DFT results

We ran r2SCAN on Mg5RhAu2 (space group Pbam) and found that its D(E$_{F}$) with spin-orbit interaction is 0.28 per eV per atom.
We ran r2SCAN on Ca$_{4}$AgAu$_{3}$ (space group Pmm2) and found that its D(E$_{F}$) with spin-orbit interaction is 0.61 per eV per atom.
When Mg2Ag8Sn (space group C2/m) is calculated with r2SCAN, the D(E$_{F}$) with spin-orbit interaction is 0.26 per eV per atom.
We ran r2SCAN on WMn$_{2}$Pt$_{9}$ (space group P4/mmm) and found that its D(E$_{F}$) with spin-orbit interaction is 0.58 per eV per atom and its cohesion energy calculated with SO coupling is 5.45 eV/atom.
We ran r2SCAN on LaCeTh$_{2}$N$_{4}$ (space group P2/m) and found that its D(E$_{F}$) with spin-orbit interaction is 0.41 per eV per atom.
We ran r2SCAN on Mn$_{2}$NiIr$_{9}$ (space group P4/mmm) and found that its D(E$_{F}$) with spin-orbit interaction is 0.87 per eV per atom and its cohesion energy calculated with SO coupling is 5.85 eV/atom.
We ran r2SCAN on Ag$_{3}$Au$_{4}$ (space group I4/mmm) and found that its D(E$_{F}$) with spin-orbit interaction is 0.27 per eV per atom.
We ran r2SCAN on ZrTaPt$_{4}$ (space group C2/m) and found that its D(E$_{F}$) with spin-orbit interaction is 0.30 per eV per atom and its cohesion energy calculated with SO coupling is 6.55 eV/atom.
When RhAuZn2 (space group P4/mmm) is calculated with r2SCAN, the D(E$_{F}$) with spin-orbit interaction is 0.18 per eV per atom.
We ran r2SCAN on V$_{4}$WPt$_{5}$ (space group P4/mmm) and found that its D(E$_{F}$) with spin-orbit interaction is 0.76 per eV per atom and its cohesion energy calculated with SO coupling is 5.73 eV/atom.
When TaNb5Ir2 (space group P-4m2) is calculated with r2SCAN, the D(E$_{F}$) with spin-orbit interaction is 0.50 per eV per atom and the cohesion energy calculated with SO coupling is 7.02 eV/atom.
When Sc2PtZn16 (space group R3m) is calculated with r2SCAN, the D(E$_{F}$) with spin-orbit interaction is 0.33 per eV per atom and the cohesion energy calculated with SO coupling is 2.21 eV/atom.